Simulation summary

transition-state theory on optB88-vdW//r2SCAN+rVV10 gives the reaction Mo(CO)6 → Mo(CO)5* + CO* at a full inhibitor layer of hexanethiol (bound by HexSH → C6H13S* + ½ H2; 5.6 per nm²), less one molecule per cell, on bare TiN(100) (1.78 nm² cell, gas at 10 Pa) (remark: not checked against measurements; from a constrained structure, not a true saddle; with estimated vibrations) a log10 of the rate constant from the adsorbed state in s⁻¹ at 250 °C of -53.0.
transition-state theory on r2SCAN+rVV10 predicts that the reaction Ta(NtBu)(NMe2)3 → C10H26N4Ta* + H* (by C-H scission; Ta(NtBu)(NMe2)3 = (tert-butylimido)tris(dimethylamido)tantalum) at a full inhibitor layer of aniline (bound by aniline → C6H6N* + ½ H2; 2.7 per nm²), less one molecule per cell, on bare W(110) (1.48 nm² cell, gas at 10 Pa) (remark: not checked against measurements; its electronic state is in doubt; with estimated vibrations) has an Arrhenius activation energy at 250 °C, relative to the adsorbed state of 0.44 eV, a base-10 logarithm of the Arrhenius A factor for reaction from the adsorbed precursor state in s⁻¹ at 250 °C of 9.1 and a log10 of the rate constant from the adsorbed state in s⁻¹ at 250 °C of 4.9.